First-principles data

Crystal; Case; Theory; Remark; Thermochemical threshold energy at 0 K [eV]
the gas-phase dissociative ionization e⁻ + EtOH → OEt + H⁺ + 2 e⁻; parent molecule: ethanol; ωB97M-V//ωB97X-D3(BJ); a structure keeps a stray imaginary mode; 17.77
gas-phase dissociative ionization e⁻ + Zr(vinyl)Cl3 → ZrCl3⁺ + C2H3 + 2 e⁻; -; ωB97M-V//ωB97X-D3(BJ); not checked against measurements; 11.28
the gas-phase dissociative electron attachment e⁻ + SnCl2(OiPr) → SnCl(OiPr) + Cl⁻; -; ωB97M-V//ωB97X-D3(BJ); not checked against measurements; -1.77
I⁻ production by DEA to gas-phase RhI(CO)3 with Rh(CO)3 as the neutral fragment; -; ωB97M-V//ωB97X-D3(BJ); not checked against measurements; -0.25
the gas-phase dissociative ionization e⁻ + BCl(OH)2 → B(OH)2⁺ + Cl + 2 e⁻; -; B2GP-PLYP-D3(BJ)//ωB97X-D3(BJ); not checked against measurements; 11.88
gas-phase dissociative electron attachment e⁻ + EtNH2 → CH2NH2⁻ + CH3; parent molecule: ethylamine; r2SCAN-D4//ωB97X-D3(BJ); not checked against measurements; 3.85
the gas-phase dissociative electron attachment e⁻ + RuF2(OH) → RuF2⁻ + OH; -; PBE0-D3(BJ)//ωB97X-D3(BJ); not checked against measurements; 0.60
the gas-phase dissociative ionization e⁻ + AsH2(OEt) → AsH(OEt) + H⁺ + 2 e⁻; -; CCSD(T)//ωB97X-D3(BJ); not checked against measurements; 16.60
gas-phase dissociative ionization e⁻ + Mo(O)EtCl → MoOCl + C2H5⁺ + 2 e⁻; -; r2SCAN-D4//ωB97X-D3(BJ); "not checked against measurements; a ground state's spin is unsure"; 10.69
the gas-phase dissociative electron attachment e⁻ + YCp3 → YCp2 + Cp⁻; -; r2SCAN-D4//ωB97X-D3(BJ); not checked against measurements; 2.20
Cl⁻ formation from gaseous CoCl2(NH3) by electron-induced ion-pair dissociation, leaving CoCl(NH3)⁺; -; B2GP-PLYP-D3(BJ)//ωB97X-D3(BJ); not checked against measurements; 7.45
dissociative (e,2e) reaction of gas-phase C2H5Cl leading to neutral CH2ClCH2 and the H⁺ ion; parent molecule: chloroethane; B2GP-PLYP-D3(BJ)//ωB97X-D3(BJ); this method's mean absolute error is over its lab check's limit; 17.79
dissociative (e,2e) reaction of gas-phase CoH(CO)4 leading to neutral Co(CO)4 and the H⁺ ion; -; ωB97M-V//ωB97X-D3(BJ); "not checked against measurements; the double hybrid and the other functionals disagree"; 15.95
electron-impact ion-pair formation from gas-phase Hf(CF3)Cl3 yielding HfCl3⁺ and CF3⁻; -; ωB97M-V//ωB97X-D3(BJ); not checked against measurements; 9.17
gas-phase dissociative ionization e⁻ + InMe2 → InMe + CH3⁺ + 2 e⁻; -; ωB97M-V//ωB97X-D3(BJ); not checked against measurements; 10.85
the gas-phase dissociative electron attachment e⁻ + CoClBr2 → CoClBr⁻ + Br; -; ωB97M-V//ωB97X-D3(BJ); "not checked against measurements; unsure, as CCSD(T) disagrees"; -1.60
gas-phase dissociative ionization e⁻ + C3H8 → nPr + H⁺ + 2 e⁻; parent molecule: propane; CCSD(T)//ωB97X-D3(BJ); -; 17.89
H⁻ formation from gaseous CH2FBr by electron-induced ion-pair dissociation, leaving CHFBr⁺; -; r2SCAN-D4//ωB97X-D3(BJ); not checked against measurements; 11.70
the gas-phase dissociative electron attachment e⁻ + TeO(OH)2 → Te(OH)2 + O⁻; -; r2SCAN-D4//ωB97X-D3(BJ); not checked against measurements; 2.84
H⁻ formation from gaseous SnHBr3 by electron-induced ion-pair dissociation, leaving SnBr3⁺; -; ωB97M-V//ωB97X-D3(BJ); not checked against measurements; 10.32
electron-attachment-induced fragmentation of vapor-phase MoCl3Br into MoCl2Br⁻ and neutral Cl; -; CCSD(T)//ωB97X-D3(BJ); "not checked against measurements; a large triples correction"; 0.78
the gas-phase dissociative ionization e⁻ + GeH2(NH3) → GeH(NH3) + H⁺ + 2 e⁻; -; CCSD(T)//ωB97X-D3(BJ); not checked against measurements; 16.63
gas-phase dissociative ionization e⁻ + Si(iPr)F3 → Si(iPr)F2⁺ + F + 2 e⁻; -; ωB97M-V//ωB97X-D3(BJ); not checked against measurements; 14.31
the gas-phase dissociative electron attachment e⁻ + InMe(SiH3) → In(SiH3) + CH3⁻; -; r2SCAN-D4//ωB97X-D3(BJ); not checked against measurements; 1.37
the gas-phase dissociative ionization e⁻ + FeF2(CO)3 → FeF2(CO)2⁺ + CO + 2 e⁻; -; r2SCAN-D4//ωB97X-D3(BJ); "not checked against measurements; a ground state's spin is unsure"; 9.22
Cl⁻ formation from gaseous MoFCl5 by electron-induced ion-pair dissociation, leaving MoFCl4⁺; -; B2GP-PLYP-D3(BJ)//ωB97X-D3(BJ); not checked against measurements; 7.14
gas-phase ion-pair formation e⁻ + HfCpCl2 → HfCpCl⁺ + Cl⁻ + e⁻; -; PBE0-D3(BJ)//ωB97X-D3(BJ); not checked against measurements; 8.15
the gas-phase dissociative ionization e⁻ + GaMe3(PH3) → GaMe3⁺ + PH3 + 2 e⁻; -; ωB97M-V//ωB97X-D3(BJ); not checked against measurements; 8.83
the gas-phase dissociative ionization e⁻ + BMe2(OH2) → BMe2⁺ + H2O + 2 e⁻; -; r2SCAN-D4//ωB97X-D3(BJ); not checked against measurements; 6.34
gas-phase ion-pair formation e⁻ + RuCp(CO)2 → Ru(CO)2⁺ + Cp⁻ + e⁻; -; ωB97M-V//ωB97X-D3(BJ); not checked against measurements; 9.59
the gas-phase dissociative electron attachment e⁻ + tBu → CMe2⁻ + CH3; parent molecule: tert-butyl radical; CCSD(T)//ωB97X-D3(BJ); not checked against measurements; 3.67
the gas-phase dissociative ionization e⁻ + PMe2(NCO) → PMe(NCO) + CH3⁺ + 2 e⁻; -; PBE0-D3(BJ)//ωB97X-D3(BJ); not checked against measurements; 12.93